Calculated properties

Q: What does TASK give for a Si vacancy near the interface of SiO2 on 4H-SiC(11-20) (3.8 Å into the 4H-SiC from interface 2, at a site bonded to 4 C) (remark: one site in one model; shallow levels aren't counted; the defect moves or rebonds away from this site)?
A: The most stable defect charge state at the valence-band edge of 4H-SiC is 2 e and the stable defect charge in the n-type limit (EF = E_CBM) of 4H-SiC is -3 e.